DFT results

Ti3Rh2NiGaAl2 in Amm2, point defect N_i[0], 27 atoms per supercell; DFT-HSE06; electronic DOS in a window of about ±0.4 eV centered on the Fermi energy: 0.286 states/eV per atom